At the DFT-PBEsol level, the (010) surface of Ba2Si in Pnma (13.2 Å film) (remark: doubtful: the gap is so narrow that the bands may be crossed or inverted) shows a theoretical band gap of 0.12 eV.
According to MS-B86bl, a (001) slab of CaIn2Ir4Sn4 (about 14 Å thick (on the ordered crystal's own axes), with Ge for the outermost Sn) has a theoretical band gap of 0.00 eV.
At the DFT-HSE06 level, an In5AsSb4(010) slab in Imm2, #44 (11.4 Å film) shows a theoretical band gap of 1.05 eV.
According to HSE12s, Hf3Co in Cmcm, #63 has a theoretical band gap of 0.00 eV.